Task: estimate the SOGGA result for Mn6BSi2 (space group P-62m).
Answer: theoretical electronic band gap 0.00 eV

Task: estimate the HSEsol result for a (0 1 0) slab of orthorhombic CaLaNiCu (space group #38) (7.9 Å film) (remark: doubtful: it includes the strain energy of another functional's geometry).
Answer: surface energy σ 0.96 J m-2

Task: estimate the optB86b-vdW result for tetragonal MoCo2Ni (space group #119).
Answer: net magnetic moment μ 0.31 μ_B/atom

Task: estimate the N12-SX result for hexagonal TiZn3 (space group #194).
Answer: theoretical electronic band gap 0.00 eV

Task: estimate the optB88-vdW result for orthorhombic Sc2Pt5Ge (space group #55) (remark: doubtful: it includes the strain energy of another functional's geometry).
Answer: formation energy from the elements -0.96 eV/atom

Q: What does r2SCAN give for a neutral vacant Zr site (VZr) (4-fold site) in trigonal Zr6SnBi2 (space group #157) (27-atom cell)?
A: The N(E) within ~0.4 eV of E_F is 0.621 states/eV per atom.

Q: What does PBEsol give for Li substituting for Hg in CdHg2Te3 (space group F222) (1 in 10)?
A: The N(E) within ~0.4 eV of E_F is 0.348 states/eV per atom.

Task: estimate the PBEsol result for trigonal Ba3TiFe2O9 (space group #164) (remark: doubtful: the moment doesn't fit the electron count, so bands are partly filled on this k-mesh).
Answer: maximum local spin moment 3.000 Bohr magnetons

Task: estimate the LDA result for monoclinic TaNbP2 (space group #6).
Answer: theoretical electronic band gap 0.00 eV

Q: What does HSE06 give for a (1 0 0) slab of orthorhombic SnSi3 (space group #59) (8.1 Å film, hydrogen-capped)?
A: The theoretical direct band gap is 1.853 eV.

Task: estimate the optB88-vdW result for substitutional Bi on the Ta site (BiTa) in 3R-tantalum diselenide (11.1% Bi).
Answer: N(E) within ~0.4 eV of E_F 0.550 states/eV per atom

Q: What does r2SCAN give for trigonal Sc2Pd3Al (space group #164)?
A: The unit-cell parameter a is 4.546 Å, the c is 11.13 Å, the mass per unit volume is 7.272 g/cc, the avg. NN distance r_NN is 2.721 Å and the shortest nearest-neighbor distance is 2.695 Å.

Q: What does r²SCAN+rVV10 give for C substituting for P in SnPS3 (space group P21/c) (1 in 8)?
A: The theoretical maximum bandgap in the neighbourhood of the Fermi energy is 1.796 eV and the theoretical energy separation between the highest filled and lowest empty states is 0.000 eV.

Task: estimate the HSE06 result for neutral antisite Y on the Al sublattice (YAl) in tetragonal MgY2Al (space group #123) (32-atom cell, from the pure elements) (remark: doubtful: it includes the strain energy of another functional's geometry).
Answer: formation enthalpy 1.97 eV

Task: estimate the SevenNet-0 (machine-learned potential) result for a (1 0 0) slab of tetragonal Sr2ScO3F (space group #129) (8.0 Å film).
Answer: surface energy σ 0.71 J m-2

Q: What does PBEsol give for orthorhombic Hf3Pt2PdZnIn2 (space group #38) (remark: without LO-TO splitting)?
A: The highest phonon wavenumber at q = 0 (without LO–TO splitting) is 221 cm-1.